DFT results

We ran DFT (r2SCAN) on intermetallic MgIn5Sn2 [Pbam] and found that its hull distance is 88 meV per atom.
We ran r2SCAN+rVV10 on sodium cadmium uranium selenide (Na2CdUSe4) [P2/m] and found that its hull distance is 30 meV per atom.